First-principles data

formula  space group  theory  result
La₈ScMg₂  C2/m, no. 12  DFT-r2SCAN  average QTAIM atomic volume of La 35.7 Å³; average QTAIM atomic volume of Sc 26.6 Å³; average QTAIM atomic volume of Mg 30.3 Å³
Ni₂PtAl₃  P3̄m1, no. 164  DFT-r2SCAN  wavelength at the reflectance minimum 610 nm; R_min at the reflectivity dip 33 %